Computed values

r2SCAN+rVV10 gives Pd(001) bonded to BeO(10−10) (remark: this method failed a lab check: a work of adhesion's change between two substrates) an ideal work of separation (W_sep) of 0.95 J/m², an adhesion energy Wad (capped at twice the metal's surface energy) of 0.95 J/m² and an angle of contact of 123 deg. r2SCAN+rVV10 predicts that a film of Ta2C(0001) on SrF2(111) (remark: this method failed a lab check: work of separation) has a separation work of 0.74 J/m². HSE06 + SOC gives In0.25Al0.0625Ga0.6875N/GaN grown on GaN(10−10) (remark: this method failed a lab check: barrier for holes) a VBM of In0.25Al0.0625Ga0.6875N relative to GaN of 0.241 eV. HSE06 + SOC predicts that Cd0.25Mg0.75Te/Cd0.8125Mg0.1875Se0.25Te0.75 on CdTe(001) has a CBM of Cd0.8125Mg0.1875Se0.25Te0.75 relative to Cd0.25Mg0.75Te of -0.758 eV, a VBM of Cd0.25Mg0.75Te relative to Cd0.8125Mg0.1875Se0.25Te0.75 of -0.306 eV, a calculated band gap of Cd0.25Mg0.75Te of 2.429 eV and a calculated band gap of Cd0.8125Mg0.1875Se0.25Te0.75 of 1.364 eV. r2SCAN+rVV10 gives Pd(111) on Li3PO4(110) (lithiophosphate structure) an interlayer distance at the interface of 2.25 Å. DFT-r2SCAN gives Au(001) contact on InP(001) with P replaced by S at the interface (sheet concentration of 0.72×10¹⁴ atoms/cm²) (remark: an idealized interface; this method failed its lab check on Si and Ge) a change in n-type Schottky barrier height (doped − undoped) of -0.16 eV. DFT-r2SCAN predicts that the interface between TaB2 and GaSb(110) has an interfacial energy γ of 1.13 J/m². r2SCAN+rVV10 predicts that CuPd(110) on Sr-ended SrHfO3(101) (orthorhombic perovskite structure) has an interlayer distance at the interface of 2.42 Å. r2SCAN+rVV10 with HSE06 band edges predicts that Ru(0001) bonded to K-terminated KMgF3(001) has an electron barrier height of 5.59 eV. r2SCAN+rVV10 gives a film of ZrH2(101) on KMgF3(100) (remark: this method failed a lab check: work of separation) a separation work of 0.62 J/m². r2SCAN+rVV10 with HSE06 band edges gives P63/mmc WSe2(0001) on Fm-3m K2O(111) a VBM of WSe2 relative to K2O of -0.41 eV and a CBM of WSe2 relative to K2O of -2.21 eV. DFT-HSE06 predicts that AlGaAs2(001) [zincblende (100)] on a BeTe(100) substrate, coincidence cell 2 (remark: not checked against measurements) has a VBM of AlGaAs2 relative to BeTe of -0.40 eV and a CBM of AlGaAs2 relative to BeTe of -1.02 eV. DFT-r2SCAN predicts that a crystalline W3Nb electrode on amorphous HfSiO4, interfacial oxygen 2 nm⁻² (remark: a learned potential made the glass; this method failed its lab check) has an effective workfunction Φ_eff of 4.378 eV. r2SCAN+rVV10 gives Mg(0001) bonded to TiO2-terminated SrTiO3(001) an interlayer distance at the interface of 1.61 Å. r2SCAN+rVV10 with HSE06 band edges gives Bi2O2Se(101) on a CuScO2(10-10) substrate a VBM of Bi2O2Se relative to CuScO2 of 0.57 eV. DFT-r2SCAN gives W on AlN(000-1) an interfacial energy γ of 3.38 J/m².